Computed values

* Ba2PdSn (R3m): r²SCAN+rVV10 absorption cross section per particle volume (C_abs/V) for a small sphere immersed in water, 400 to 700 nm 36 μm²/μm³, absorption cross section per particle volume (C_abs/V) for a small sphere immersed in water, 700 to 1350 nm 8.5 μm²/μm³
* TaNb2Mn (P4/mmm): r²SCAN absorption cross section per particle volume (C_abs/V) for a small sphere immersed in water, 400 to 700 nm 13 μm²/μm³, absorption cross section per particle volume (C_abs/V) for a small sphere immersed in water, 700 to 1350 nm 3.6 μm²/μm³
* HfSb (hafnium antimonide) (No. 194): r²SCAN absorption cross section per particle volume (C_abs/V) for a small sphere immersed in water, 400 to 700 nm 14 μm²/μm³, absorption cross section per particle volume (C_abs/V) for a small sphere immersed in water, 700 to 1350 nm 7.4 μm²/μm³
* Ti2ZnN (titanium zinc nitride) (No. 63): r²SCAN absorption cross section per particle volume (C_abs/V) for a small sphere immersed in water, 400 to 700 nm 16 μm²/μm³, absorption cross section per particle volume (C_abs/V) for a small sphere immersed in water, 700 to 1350 nm 5.0 μm²/μm³
* intermetallic HfNbRu2 (No. 123): r²SCAN absorption cross section per particle volume (C_abs/V) for a small sphere immersed in water, 400 to 700 nm 8.4 μm²/μm³, absorption cross section per particle volume (C_abs/V) for a small sphere immersed in water, 700 to 1350 nm 5.5 μm²/μm³
* Ca3Pd2Zn2P4 (P-3m1): r²SCAN absorption cross section per particle volume (C_abs/V) for a small sphere immersed in water, 400 to 700 nm 12 μm²/μm³, absorption cross section per particle volume (C_abs/V) for a small sphere immersed in water, 700 to 1350 nm 11 μm²/μm³
* intermetallic CaIrZnAl (No. 38): r²SCAN absorption cross section per particle volume (C_abs/V) for a small sphere immersed in water, 400 to 700 nm 19 μm²/μm³, absorption cross section per particle volume (C_abs/V) for a small sphere immersed in water, 700 to 1350 nm 5.9 μm²/μm³
* Cs2 H1 Hg1 O1 (No. 11): r²SCAN+rVV10 absorption cross section per particle volume (C_abs/V) for a small sphere immersed in water, 400 to 700 nm 9.2 μm²/μm³, absorption cross section per particle volume (C_abs/V) for a small sphere immersed in water, 700 to 1350 nm 34 μm²/μm³